Formula	System	experimental value	Method	Remark	Result
3C-SiC	substitutional nitrogen impurity at the carbon site (N_C)	SiC (3C, F-43m): defect level below the conduction band 0.0565 eV (for N, donor), defect level below the conduction band 54.2 meV (single crystal, for N, donor, C site, infrared transmission)	HSE06 + a hydrogenic model with r2SCAN's band mass	this method missed its lab check	(+/0) thermodynamic transition level above the valence band edge 2.19 eV; (+/0) thermodynamic transition level below the conduction band edge 0.04 eV
diamond (C)	substitutional nickel dopant (Ni_C)	C (diamond, Fd-3m): defect level above the valence band 3 eV (for Ni, substitutional Ni, 0/- transition (acceptor), photo-EPR)	r2SCAN with HSE06 band edges	less sure for a partly filled d or f shell; the host's gap may be too narrow; this method missed its lab check	(+/0) thermodynamic transition level above the valence band edge 1.78 eV; (+/0) thermodynamic transition level below the conduction band edge 3.52 eV; (0/-) thermodynamic transition level above the valence band edge 2.72 eV; (0/-) thermodynamic transition level below the conduction band edge 2.58 eV; (-/2-) thermodynamic transition level above the valence band edge 4.86 eV; (-/2-) thermodynamic transition level below the conduction band edge 0.44 eV
(OH)_Se defect in isolated 1L 1T-HfSe2	-	-	HSE06 hybrid DFT	depends on the cell's size; one charge is never the lowest in HSE06 (negative U); such values missed their lab check	(0/-) thermodynamic transition level above the valence band edge 1.09 eV; (0/-) thermodynamic transition level below the conduction band edge 0.28 eV; ε(0/-1) − E_vac -5.05 eV
interstitial Al in amorphous LaAlO3	most stable site in each amorphous cell, cell-averaged	-	r2SCAN meta-GGA	not checked against measurements; a learned potential made the glass; a charge between them is left out, as it didn't stay on the guest	(3+/+) thermodynamic transition level above the valence band edge 3.51 eV